Calculated properties

We ran DFT (r2SCAN) on Ca2N2H (C2/c) and found that its mean separation ⟨d⟩ between calcium and its 7 closest neighbors is 2.433 Å.
When CaTiF$_{5}$ (C2/c) is calculated with hybrid DFT (HSE06), the mean separation ⟨d⟩ between calcium and its 7 closest neighbors is 2.344 Å.
When CaPbGa$_{2}$O$_{5}$ (Cm) is calculated with DFT-PBEsol, the mean separation ⟨d⟩ between calcium and its 7 closest neighbors is 2.480 Å and the mean separation ⟨d⟩ between lead and its 7 closest neighbors is 2.564 Å.
When SrCaZn2Te2O10 (C2) is calculated with hybrid DFT (HSE06), the mean separation ⟨d⟩ between calcium and its 7 closest neighbors is 2.483 Å and the mean separation ⟨d⟩ between strontium and its 7 closest neighbors is 2.582 Å.